DD-r2SCAN run on m-HfO₂, Hf-site Fe, net spin 5 μB at charge -1 and 4 μB at charge -2 (remark: such values missed their lab check) finished: reorganization energy in charge state -1, from the optimized geometry of charge state -2 = 0.98 eV, Huang–Rhys factor for lattice relaxation after the charge-state change -2 → -1, evaluated in charge state -1 = 18, effective vibrational quantum ħΩ at charge -1 along the generalized coordinate Q between charge states -1 and -2 = 49 meV, reorganization energy in charge state -2, from the optimized geometry of charge state -1 = 0.99 eV, Huang–Rhys factor for lattice relaxation after the charge-state change -1 → -2, evaluated in charge state -2 = 18, effective vibrational quantum ħΩ at charge -2 along the generalized coordinate Q between charge states -1 and -2 = 47 meV